An O atom (bonded to 1 In, 2 Ga and 1 Zn; 2.74 Å from the defect) at interstitial H (charge +1; as a hydroxyl; nearest metals Ga at 2.5 Å, Ga at 2.5 Å, In at 2.7 Å, In at 2.7 Å and In at 3.0 Å) in a-InGaZnO₄ obtained at a quenching rate of 3 K ps⁻¹ was studied in LAK on r2SCAN geometries (remark: such values missed their lab check; a learned potential made the glass), where its ¹⁷O C_Q equals 1.47 MHz.